Calculated properties

gaseous Hf(NH3), name: amminehafnium
functional: PBE0-D3(BJ)//ωB97X-D3(BJ)
remark: not checked against measurements
vertical ionization energy: 5.39 eV
adiabatic ionization energy: 5.30 eV

pristine tungsten (110) substrate, surface W atom (bonded to 10 W, and to Hf of the adsorbate; 0.2 Å below the adsorbate-free surface's top heavy atom) beside intact adsorbed HfBr4, coverage 0.88 per nm²
functional: r²SCAN ΔSCF on r²SCAN+rVV10 geometries
remark: its lab check passed, but had no case like this; at best metastable, as a reacted form is lower
BE(W 4f7/2) relative to the Fermi edge with single-line experimental calibration: 30.53 eV
ΔE_B(W 4f7/2) relative to the substrate line: -0.86 eV
initial-state contribution to the substrate-referenced tungsten 4f7/2 binding-energy shift: -0.83 eV
W 4f7/2 final-state shift vs. the substrate line: -0.03 eV

gaseous AlCl2(OSiH3), name: dichloro(siloxo)aluminium
functional: ωB97M-V//ωB97X-D3(BJ)
cation energy change on optimisation from the neutral molecule's geometry: -0.60 eV

monoclinic hafnia, Hf self-interstitial (Hf_i), net spin 0 μB at charge +2 and 1 μB at charge +1
functional: DD-r²SCAN
remark: a lower electronic state was found; from an extrapolated curve; such barriers missed their lab check, and real ones can be far lower
classical e⁻ capture barrier (CCD curve crossing, q_initial = +2): 0.36 eV